DFT results

crystal, space group, system, functional, remark, result
(2×1)-reconstructed Si0.5Ge0.5(100) surface with each dimer atom terminated by one hydrogen atom, -, "etch step (*Ge)(*Si)Ge(OH)2 + H2O(g) + H2O(g) → (*Ge)Ge(OH)3 + *SiH + H2O(g) (H2O breaking the Ge-Si back bond, with a second H2O as the proton's relay; once the site has reacted with 1 H2O), at the Ge that starts bonded to O at 1.79, O at 1.80, Si at 2.40 and Ge at 2.44 Å, whose 2.40 Å bond breaks, 1.22 nm² cell", transition-state theory on RPBE//r2SCAN+rVV10, r2SCAN+rVV10 missed its lab check on barriers; a lower path may exist; one random arrangement of the alloy, log10 of the rate constant in s⁻¹ for reaction from the adsorbed state at 25 °C -27.3; log10 of the rate constant in s⁻¹ for reaction from the adsorbed state at 250 °C -10.8; log10 of the rate constant in s⁻¹ for reaction from the adsorbed state at 600 °C -1.9
interstitial O in amorphous In-Ga-Zn oxide (In:Ga:Zn = 10:1:1), -, "at a site where it rests at charge 0 as a peroxide ion, with O bonded to In at 2.17 Å, In at 2.21 Å, and O bonded to In at 2.16 Å, In at 2.24 Å", HSE06, "a learned potential made the glass; not checked against measurements, and a related check on crystals missed; a single hole may be bound too weakly; one site in one model", (-/2-) thermodynamic transition level below the conduction band edge 0.81 eV; (-/2-) thermodynamic transition level above the valence band edge 1.22 eV
zb-Al0.75Sc0.25N with 4.17% P on the anion sublattice, -, "stress-free, one quasi-random Al36Sc12P2N46 cell", r2SCAN+rVV10, -, "ECN(Al) 3.8; d_mean(Al), bond length 1.912 angstrom; ECN(Sc) 4.0; d_mean(Sc), bond length 2.080 angstrom; ECN(N) 3.8; d_mean(N), bond length 1.937 angstrom"
CaF2, Fm-3m, "Al migration by the vacancy mechanism, path: the lowest for long-range travel, on Ca's site, paired with a vacancy of Ca, charge -1", r²SCAN, a rival form or path lies close; not checked against measurements, "ΔVm (> 0 if the migration barrier rises under compression) 5.9 Å^3; minimum ∂Em/∂ε_biax over orientations, (001) plane, tensile strain positive -104 meV/%; rate of change of the diffusion barrier with equibiaxial tensile strain in the (001) plane, highest value over orientations 52 meV/%; min. dE_m/dε over orientations (uniaxial stress ∥ [110], tensile ε > 0) -81 meV/%; highest change in migration barrier per unit tensile strain over all orientations, uniaxial stress along [110] 109 meV/%"
Ta on the Si site at the (112)[1-10] symmetric tilt grain boundary in C11b WSi2, -, one solute atom per 0.82 nm², PBEsol, not checked against measurements, "Rice-Wang strengthening energy per solute atom (positive = strengthening, negative = embrittling), solute in its most stable site on either fracture surface 0.52 eV"
added argon atom in amorphous MoN, -, "mean over cells, most stable site half filled in equilibrium with ideal Ar gas", PBEsol on rescaled r2SCAN geometries, "not checked against measurements; the glass itself settled at a site, which makes this unsure; a most stable site has a host atom moved to another place, and a lower one may have been missed; a site's energy may be too low, if the glass itself settled; a learned potential made the glass", log10 of the gas pressure in bar at 25 °C 64.4; log10 of the gas pressure in bar at 100 °C 52.7; log10 of the gas pressure in bar at 400 °C 32.1
carbon, Fd-3m, "aluminum on a lattice site adjacent to oxygen on a lattice site (AlC–OC), charge 0, spin 1/2, about Cs symmetry, nucleus: C with 4 C at 1.53 to 1.55 Å, 2.32 Å from the atom with the most spin, mean of 2 alike", HSE06, -, ¹³C hyperfine tensor eigenvalue with the smallest absolute value 37.4 MHz; ¹³C hyperfine principal value A2 (intermediate in magnitude) 37.7 MHz; ¹³C hyperfine principal value Azz (largest in magnitude) 52.7 MHz; core contribution to A_iso(¹³C) -4.28 MHz
amorphous phase of GeSe2, -, "one Kr atom, at one cell's bottleneck, centred 2.32 Å from the nearest atom of the undisturbed glass, closest contact Kr to Se 3.37 Å", rev-vdW-DF2 on r2SCAN+rVV10 geometries, not checked against measurements; a learned potential made the glass, "permeation barrier (highest point on the lowest-barrier path through the glass, relative to the free gas) 0.63 eV; Ea for diffusion (highest transition state on the easiest route through the glass vs. the most stable site) 0.90 eV"
the reaction CH3CH(CH3)OH* → CH3CH(CH2)OH* + H* on Rh(111) precovered with 9.9 F per nm², -, 1.01 nm² cell, rev-vdW-DF2, this method missed its lab check on clean surfaces' barriers; any barrier to entering the layer is left out, transition-state energy referenced to the vapor-phase reactant -0.82 eV
aqueous cleavage of the Ge-O bond of Ge(GeH3)3-OH (a cluster model of germanium) by acid hydrolysis with H3O⁺, -, "3 further explicit waters, etchant at 1 mol/L, associative path", PBE0-D3(BJ)/SMD//B3LYP-D4, this method missed its lab check, "relative Gibbs energy of the pre-reactive complex (25 °C, separated reactants as zero) 11.2 kJ/mol; G(TS1) − G(separated reactants) for Ge–O bond formation with H transfer at 25 °C 28.9 kJ/mol; Gibbs free energy of the intermediate (adduct) relative to the separated reactants at 25 °C 19.1 kJ/mol; Gibbs free energy of the product complex relative to the separated reactants at 25 °C 9.1 kJ/mol"
amorphous 1:4:1 indium-gallium-zinc oxide, -, "O atom (of a hydroxyl; neighbours Ga at 2.03 Å (which has 5 O), In at 2.22 Å (6 O), In at 2.23 Å (5 O); H at 0.963 Å; 0.96 Å from the defect) at interstitial H (charge +1; as a hydroxyl; nearest metals Zn at 2.4 Å, Ga at 2.5 Å, Ga at 2.5 Å, In at 2.7 Å and In at 2.8 Å)", LAK with a full core hole on r2SCAN geometries, such values missed their lab check; a learned potential made the glass, oxygen K-edge absorption threshold shift ΔE relative to the same atom in the absence of the defect 2.52 eV; centre-of-gravity shift of the O K-edge absorption spectrum with respect to the same atom in the defect-free cell 1.05 eV
HfSi2, Cmcm, "free-standing 1.3 nm diameter [100] nanowire, 30 atoms per repeat, as Hf10Si20", r²SCAN, partly reconstructed from the ideal cut, N(EF) 0.436 states/(eV atom)
interstitial H near the interface of pseudomorphic Al0.5Ga0.5N on GaN(0001), -, "5.1 Å into the GaN from interface 2, the N face, (000-1), of GaN against Al0.5Ga0.5N, bonded to 1 N at charge +1, bonded to 3 Ga at charge -1, Fermi level at the VBM of GaN, against H2 molecules", HISS, one site in one model; its depth differs with its charge; not checked against measurements, formation energy of the defect with charge q = +1 -1.26 eV
"4H-SiC(0001), with one H on each top Si atom", -, "band of the rock of CH3 bonded to Si (mixed with the antisymmetric Si-C stretch of CH3 bonded to Si; the 2nd highest in wavenumber of 3 such; 2 modes per cell) at the reacting site after the step Si-H* + SiMe3(NMe2) → Si-SiMe3* + HNMe2, 1.0 nm² cell", r2SCAN+rVV10, not checked against measurements; the product may have lower forms, IR intensity per cell with the field normal to the surface 0.0 km/mol
clean (110)-oriented InP surface, -, "Cl atom (bonded to Mo; Cl-Mo 2.42 Å) of intact adsorbed MoO2Cl2, coverage 0.68 per nm²", r2SCAN ΔSCF on r2SCAN+rVV10 geometries, "not checked against measurements; less sure, as electrons probably drifted into a level that the hole pulls down", "EB(Cl 2p3/2) − EB(Cl 2p3/2, Cl bonded to Mo in MoO2Cl2 gas) -3.46 eV; final-state component ΔE_final of the Cl 2p3/2 shift from Cl bonded to Mo in MoO2Cl2 gas -2.00 eV"
Ga-Zn-O in the amorphous phase (Ga:Zn at. ratio 5:1), -, "O atom (bonded to 3 Ga at 1.87 to 2.11 Å), defect-free, quenched sample 5", r²SCAN, such values missed their lab check; a learned potential made the glass, ¹⁷O C_Q 3.35 MHz; electric field gradient asymmetry parameter 0.67